First-principles data

[HSE06 hybrid DFT] CsPbScF6 in P312: calculated lowest direct bandgap = 6.43 eV, calculated fundamental gap including spin–orbit effects = 5.79 eV, calculated smallest direct gap including spin–orbit coupling (SOC) = 5.90 eV
[r2SCAN meta-GGA] SmCdTl in P63/mmc: net magnetic moment excluding 4f moments = 0.00 μB per formula unit
[r2SCAN meta-GGA] LaAuIn in Pnma: hyperbolic bandwidth = 0.00 eV, interband ε2 averaged over 800–2500 nm = 31
[r2SCAN+U] NaNpO2(CO3) in Pmn21: magnitude of ms(Np) with SOC = 1.50 Bohr magnetons, net spin moment μS from a spin-orbit calculation = 1.93 μB per formula unit
[r2SCAN meta-GGA] Rb4IrO5 in I4: density-of-states mass of conduction electrons = 3.0 m_e, effective conduction band density of states (300 K) = 1.3e+20 per cm³, energy separation to the next conduction band of the same spin = 0.11 eV, valence-band hole effective mass = 23 m_e, effective hole mass for density of states calculations = 17 m_e, effective density of states at the valence band edge at 300 K = 1.8e+21 per cm³
[r2SCAN meta-GGA] L12 NbCo3 in Pm-3m: electric field gradient (EFG) Vzz at niobium nuclei = 0.00 ×10²¹ V/m², electric field gradient (EFG) Vzz at cobalt nuclei = -1.96 ×10²¹ V/m², asymmetry parameter of the electric field gradient at Co = 0.00, abs(CQ) for Co = 20.0 MHz, maximum cobalt nuclear quadrupole resonance (NQR) frequency = 4.28 MHz
[r2SCAN meta-GGA] Ti8Sn2Bi in C2/m: average volume per atom = 18.7 Å³ per atom
[r2SCAN meta-GGA] Rb2PuF6 in P-3m1: energy separation to the next valence band of the same spin = 0.00 eV, E_VBM − E_VBM(opposite spin) = 2.66 eV
[r2SCAN+rVV10] AlNb2Te4 in P21/c: D(EF) = 0.37 per eV per atom
[r2SCAN meta-GGA] Li2BaCu2P2 in R-3m: average volume per atom = 17.4 Å³ per atom
[r2SCAN meta-GGA] Mg2GaSi in P21/m: interband ε2 averaged over 800–2500 nm = 6.4
[r2SCAN+rVV10 shifted to the HSE06 gap] CmSCl in P21/c: direct-transition absorption onset at α = 1 × 10⁴ cm⁻¹ = 3.86 eV, calculated absorption threshold measured from the band-gap energy = 0.17 eV, direct-transition absorption onset at α = 10 × 10⁴ cm⁻¹ = 3.96 eV, direct-transition absorption coefficient α(589 nm) = 0.00 per μm, ideal solar cell efficiency for a 0.5 μm thick absorber with direct absorption only = 0.2 %
[r2SCAN meta-GGA] Ag4Zn8In in Pmm2: electric field gradient (EFG) Vzz at indium nuclei = 9.54 ×10²¹ V/m², asymmetry parameter of the electric field gradient at In = 0.32, abs(CQ) for In = 178 MHz, maximum indium nuclear quadrupole resonance (NQR) frequency = 29.4 MHz
[r2SCAN shifted to the HSE06 gap] Rb2Pu3TiO12 in R-3m: refractive index in the long-wavelength limit = 2.29, optical permittivity ε_opt = 5.24, n at 589 nm = 2.62, long-wavelength birefringence = 0.156, birefringence at 589 nm = 0.477, direct-transition absorption onset at α = 1 × 10⁴ cm⁻¹ = 2.27 eV
[r2SCAN meta-GGA] Sc2NiPtC in P4/mmm: real permittivity ε′ at 633 nm = 0.88, ε2 at 633 nm = 15
[r2SCAN meta-GGA] Sc6Ru5Al in Immm: lightness (L*) = 73, color coordinate a* = 1, yellowness (b*) = 3, chroma in the CIE L*a*b* colour space = 3
[r2SCAN+rVV10] Cd(NO3)(OH)·H2O in Pbca: effective mass of electrons along the crystallographic c axis = 2.8 m_e, me*[100] = 7.3 m_e, electron mass parallel to the b-axis = 7.7 m_e
[r2SCAN+rVV10] K2Ce2MnSe6 in C2/m: average volume per atom = 30.5 Å³ per atom
[r2SCAN meta-GGA] Ca3Co4Ge4 in I-43m: D(EF) = 0.52 per eV per atom
[r2SCAN+rVV10] RbZrCl5 in C2/c: hole effective mass at 8° from the normal to the bc plane = 4.1 m_e, b-axis hole effective mass = 8.2 m_e, hole effective mass at 8° from the c axis = 8.9 m_e
[r2SCAN meta-GGA] CaAu8Bi3 in R3m: average volume per atom = 21.5 Å³ per atom
[r2SCAN meta-GGA] Mn5GaS8 in F-43m: reflectivity at 450 nm = 28 %, reflectivity at 550 nm = 27 %, reflectivity at 633 nm = 20 %, reflectivity at 650 nm = 26 %
[r2SCAN meta-GGA] Eu4B4O11F2 in C2/c: magnetic moment = 1.14 μ_B/atom
[r2SCAN meta-GGA] TmHg in Pm-3m: density of states at the Fermi level with spin-orbit coupling = 0.58 per eV per atom